Calculated properties

Within ωB97M-V//r2SCAN+rVV10, the reaction GeH4(g) + Cl* → GeH3* + HCl(g) (exchange with a surface group; the two bonds swap partners) at a surface Si atom on chlorine-terminated Si(110) surface (1.25 nm² cell) (remark: not checked against measurements; includes the strain of a crowded layer) is found to have an adsorption energy before reaction (negative if bound) of -0.20 eV, a reaction energy (from the separated reactants to the separated products) of 0.48 eV and a reaction energy (from the separated reactants to the adsorbed products, before desorption) of 2.78 eV.